Computed values

[r²SCAN] HfTi2O (space group Cmmm): N(E) within ~0.2 eV of EF = 0.472 states/eV per atom, average Fermi velocity = 3.643 10⁵ m/s, direction-averaged Drude plasma frequency = 3.818 eV, orientationally averaged ρλ figure of merit = 14.73 10⁻¹⁶ Ω m²
[PBEsol] Li3NbTe4 (space group P-43m): directional harmonic mean hole mass ⟨1/mh*⟩⁻¹ = 1.132 m_0, shear modulus (VRH average) = 2.99 GPa, Hill-averaged Young's modulus = 7.93 GPa, single-crystal elastic constant C11 = 20.12 GPa, single-crystal elastic constant C12 = 1.52 GPa